First-principles data

Formula	Symmetry	Case	Theory	Remark	Photon energy at which the absorption coefficient reaches 1 μm⁻¹ [eV]
CuFeKO8P2	P2_1/c	-	r2SCAN+U with independent particles and r2SCAN+U's gap, where absorption reaches 1 per μm	by direct transitions alone, 0.04 eV above the indirect gap	1.74
Cd2GeSe2Sn2Te3	R3m	gap: own, wavelength: 589, thickness: 500	r2SCAN with independent particles and r2SCANh's gap, where absorption reaches 1 per μm	by direct transitions alone, 0.05 eV above the indirect gap	1.33